r2SCAN+rVV10 gives PtF4 [Fdd2] a crystal density of 7.33 g/cm3, a decomposition energy (negative if stable) of -139 meV atom⁻¹ and an atomization energy per atom of 3.39 eV/atom. Measurements on it find a density of 7.08 g/cm³.
r2SCAN+rVV10 predicts that monoclinic Cu₂SiTe₂S [Cc, #9] has an atomic volume of 22.6 A^3/atom.